Computed values

Formula & Case & Functional & Remark & Mean bond distance of the stretching bonds [Å] \\
\hline
Q³ α-cristobalite SiO₂(101) surface (4.9 SiOH nm⁻²) & band of the Si-O stretch of O bonded to Hf and Si (mixed with the Hf-O stretch of O bonded to Hf and Si; one mode per cell) at the reacting site after the step O-HfCl3* + H2S → O-HfCl2(SH)* + HCl (earlier: HfCl4 binds at O-H and loses Cl as HCl), computational cell 1.6 nm² in area & PBEsol & the product may have lower forms & 1.626 \\
clean Si(001)-2×1 & band of the Ge-Si stretch of SiH3 bonded to Ge (one mode per cell) at the reacting site after the step SiH4(g) → SiH3* + H* (at neighbouring atoms of two dimers in one row (bare Si and bare Ge)), 2.4 nm² cell & PBEsol & the product may have lower forms & 2.375 \\
NH₂/NH-terminated β-Si₃N₄(0001) (6.0 NH₂ nm⁻², 6.0 NH nm⁻²) & band of the N-H stretch of weakly hydrogen-bonded NH bonded to two Si (the lower in wavenumber of 2 such; one mode per cell) at the reacting site before the step N-HfCl3* + NH3 → N-HfCl2(NH2)* + HCl (earlier: HfCl4 binds at N-H and loses Cl as HCl), computational cell 1.5 nm² in area & PBEsol & - & 1.041 \\